{"compound": "Sc2Sb2Se3Te3", "space_group": "Pm", "method": "r2SCAN+D3(BJ)", "calculated E_gap [eV]": 0.50}
{"compound": "Xe", "space_group": "Fm-3m", "measured": "Xe (fcc, Fm-3m): band gap = 9.3 eV", "method": "HSE06+D3", "calculated E_gap [eV]": 7.38}